Calculated properties

Q: What does MACE-MPA-0 (machine-learned potential) give for a neutral Fe vacancy defect (Vac_Fe) in cubic FeAl2 (Fd-3m) (24-atom cell, Al-rich)?
A: The defect formation energy is 0.06 eV.

Task: estimate the DFT (PBEsol) result for a neutral Te-on-Se antisite defect (Te_Se) in monoclinic Sc6PTe3Se2 (C2/m) (36-atom cell, from the pure elements).
Answer: defect formation energy 1.19 eV

Task: estimate the N12 result for a neutral Sc-on-Hf antisite defect (Sc_Hf) in tetragonal Sc4HfNi5 (P4/mmm) (40-atom cell, from the pure elements) (remark: doubtful: it includes the strain energy of another functional's geometry).
Answer: defect formation energy -0.04 eV

Task: estimate the PET-OMAD-S (machine-learned potential) result for a neutral Cu-on-S antisite defect (Cu_S) (3-fold site) in orthorhombic ZrCuGaS3 (Cmcm) (36-atom cell, from the pure elements).
Answer: defect formation energy 3.03 eV